Calculated properties

Crystal  Symmetry  Case  Method  Remark  Result
bixbyite In2O3  -  vanadium incorporated on the In sublattice, substitutional on Wyckoff letter d (multiplicity 24), surrounded by 6 oxygen atoms averaging 2.19 Å away  r²SCAN with HSE06 band edges + a polaron self-interaction correction  less sure for a partly filled d or f shell; the host's gap may be too narrow; this method missed its lab check  (+2/+1) CTL above the VBM 1.68 eV; (+2/+1) CTL below the CBM 0.93 eV
InGaZnO4  P2/m  N incorporated on the O sublattice paired with a missing O atom, no cation disorder, O site with first shell of 2 Ga + 2 Zn at mean distance 1.99 Å and O site with first shell of 2 Ga + 2 Zn at mean distance 2.03 Å, net spin moment 1 μB in charge state 0 and 0 μB in charge state -1  DD-r²SCAN  one charge is never the lowest (negative U)  (0/-1) CTL above the VBM 3.49 eV; (0/-1) CTL below the CBM 0.59 eV
zincblende GaP  -  Ru incorporated on the Ga sublattice, μ_tot(q = 0) = 1 μB, μ_tot(q = -1) = 2 μB  DD-r²SCAN  the spin is unsure  (0/-1) CTL above the VBM 1.41 eV; (0/-1) CTL below the CBM 0.94 eV
Sb_In in free-standing monolayer InSe  -  -  rev-vdW-DF2  such values missed their lab check  (+2/+1) CTL above the VBM -0.14 eV; (+2/+1) CTL below the CBM 1.61 eV; ε(+2/+1) vs. vacuum -6.30 eV
zinc-blende GaAs  F-43m  P on Ga's site, net spin 0 μB at charge +2 and 1 μB at charge +1  HSE06 hybrid DFT  -  (+2/+1) CTL above the VBM 0.72 eV; (+2/+1) CTL below the CBM 0.63 eV
C  Fd-3m  Hf on C's site  DD-RSH-CAM  spin-orbit coupling matters here, and is left out; less sure for a partly filled d or f shell  (+1/0) CTL above the VBM 0.70 eV; (+1/0) CTL below the CBM 4.86 eV
zincblende SiGe  -  Pd incorporated on the Si sublattice, alloy with ordered site occupancies, energetically preferred defect structure taken separately for each charge  r2SCAN meta-GGA  the same atoms are lower as another defect; the spin is unsure; not checked against measurements  (0/-1) CTL above the VBM 0.58 eV; pressure coefficient of the (0/-1) charge transition level with respect to the valence band edge 2 meV/GPa; pressure coefficient of EC − ε(0/-1) -20 meV/GPa
Cu adsorbed on free-standing monolayer 1T-PtSe2  -  -  rev-vdW-DF2  such values missed their lab check  (+1/0) CTL above the VBM 0.64 eV; (+1/0) CTL below the CBM 0.66 eV; ε(+1/0) vs. vacuum -5.22 eV; (0/-1) CTL above the VBM 1.15 eV; (0/-1) CTL below the CBM 0.15 eV; ε(0/-1) vs. vacuum -4.71 eV
vanadium on B's site in free-standing monolayer h-BN  -  -  rev-vdW-DF2  such values missed their lab check  (+1/0) CTL above the VBM 0.75 eV; ε(+1/0) vs. vacuum -5.23 eV; (0/-1) CTL above the VBM 3.62 eV; ε(0/-1) vs. vacuum -2.35 eV
β-Si3N4  P63/m  vanadium (V, which isn't a vacancy) on Si's site, net spin 0 μB at charge +1 and 1 μB at charge 0  HSE06 hybrid DFT  -  (+1/0) CTL above the VBM 1.13 eV; (+1/0) CTL below the CBM 4.63 eV
3C-SiC  -  Zn incorporated on the Si sublattice, ground-state configuration in each charge state  HSE06 hybrid DFT  not checked against measurements  (-1/-2) CTL above the VBM 1.34 eV; pressure coefficient of the (-1/-2) charge transition level with respect to the valence band edge 3 meV/GPa; pressure coefficient of EC − ε(-1/-2) -5 meV/GPa
wurtzite GaN  P6_3mc  P incorporated on the N sublattice paired with P incorporated on the N sublattice, ground-state configuration in each charge state  DD-r²SCAN  not checked against measurements  (+2/0) CTL above the VBM 1.00 eV; pressure coefficient of the (+2/0) charge transition level with respect to the valence band edge 5 meV/GPa; pressure coefficient of EC − ε(+2/0) 32 meV/GPa